Simulation summary

compound; case; functional; remark; result
formation of SiHF(NH2)2 and SiH4 from HF and SiH(NH2)2(SiH3) in aqueous solution; undissociated molecules at 1 mol/L in pure water, no explicit solvent; DLPNO-CCSD(T)/CBS//B3LYP-D4 plus ωB97M-V/SMD solvation; "checked against only a few measurements; the continuum hydrates HF too weakly"; Gibbs energy of reaction at 25 °C -163.2 kJ/mol
aqueous-phase reaction H2O + Si(NH2)3(N(CH3)2) → CH3(NHCH3) + Si(OH)(NH2)3; undissociated molecules at 1 mol/L in pure water, no explicit solvent; ωB97M-V/C-PCM//B3LYP-D4; checked against only a few measurements; Gibbs energy of reaction at 25 °C -61.1 kJ/mol
formation of CH3COOH and GeF2(OH)(GeH3) from CH3C(O)OOH and GeHF2(GeH3) in aqueous solution; undissociated molecules at 1 mol/L in pure water, no explicit solvent; ωB97M-V/C-PCM//B3LYP-D4; checked against only a few measurements; Gibbs energy of reaction at 25 °C -381.7 kJ/mol
formation of AsH2Br and InBrCl2(H2O) from Br2 and InCl2(AsH2)(H2O) in aqueous solution; undissociated molecules at 1 mol/L in pure water, no explicit solvent; PBE0-D3(BJ)/SMD//B3LYP-D4; checked against only a few measurements; Gibbs energy of reaction at 25 °C -181.8 kJ/mol
formation of Si(OH)2(AsH2)(SiH3) and SiH4 from H2O and Si(OH)(AsH2)(SiH3)2 in aqueous solution; undissociated molecules at 1 mol/L in pure water, no explicit solvent; r²SCAN-D4/SMD//B3LYP-D4; checked against only a few measurements; Gibbs energy of reaction at 25 °C -97.8 kJ/mol
the aqueous reaction H2O2 + GeF3(SiH3) → H2O + GeF3(OSiH3); undissociated molecules at 1 mol/L in pure water, no explicit solvent; ωB97M-V/C-PCM//B3LYP-D4; checked against only a few measurements; Gibbs energy of reaction at 25 °C -401.5 kJ/mol
formation of NH3 and Si(OOH)(NHSiH3)3 from Si(NH2)(NHSiH3)3 and H2O2 in aqueous solution; undissociated molecules at 1 mol/L in pure water, no explicit solvent; ωB97M-V/SMD//B3LYP-D4; checked against only a few measurements; "Gibbs energy of reaction at 25 °C -33.4 kJ/mol; electronic energy of reaction -35.2 kJ/mol"
the aqueous reaction Si(OH)(CH3)3 + HF → CH4 + SiF(OH)(CH3)2; undissociated molecules at 1 mol/L in pure water, no explicit solvent; DLPNO-CCSD(T)/CBS//B3LYP-D4 plus ωB97M-V/SMD solvation; "checked against only a few measurements; the continuum hydrates HF too weakly"; Gibbs energy of reaction at 25 °C -147.3 kJ/mol